crystal, space group, theory, result
SrMgCuGa₂, Imm2, r²SCAN, average Bader charge of Sr 1.35 e; average Bader charge of Mg 1.43 e; average Bader charge of Cu -1.07 e; average Bader charge of Ga -0.85 e
O3-potassium chromite, -, r2SCAN+U, electron effective mass 3.40 mₑ
ScAsTe, Pnma, r²SCAN, ΔEf -1.10 eV/atom
NaTl₃Cl₆, P2₁/c, r2SCAN+rVV10 shifted to the HSE06 gap, RI (long-wavelength limit) 1.97; high-frequency dielectric constant ε∞ 3.86; n at 589 nm 2.04; birefringence in the long-wavelength limit 0.006; birefringence at a wavelength of 589 nm 0.010; Abbe number 16
Rb₂Pu(BO₃)₂, R-3m, r2SCAN+U, fully spin-polarised energy range at the top of the valence band 0.54 eV; energy separation between the spin-up and spin-down conduction band minima 1.04 eV
CrTiNbO₆, P4₂nm, HSE06, calculated band gap Eg 3.35 eV
BaY2Si2O7F2, P-1, r²SCAN, ⟨V_Bader⟩(Ba) 23.3 Å³; ⟨V_Bader⟩(Y) 12.2 Å³; ⟨V_Bader⟩(Si) 2.8 Å³; ⟨V_Bader⟩(O) 14.9 Å³; ⟨V_Bader⟩(F) 14.6 Å³
Ni2FeSnO6, R3, r2SCAN+U, orbital-resolved DOS at EF for Ni 3d (eV⁻¹ per Ni atom) 0.27; orbital-resolved DOS at EF for Fe 3d (eV⁻¹ per Fe atom) 0.072; orbital-resolved DOS at EF for Sn 5s (eV⁻¹ per Sn atom) 0.001; orbital-resolved DOS at EF for Sn 5p (eV⁻¹ per Sn atom) 0.009; orbital-resolved DOS at EF for O 2p (eV⁻¹ per O atom) 0.20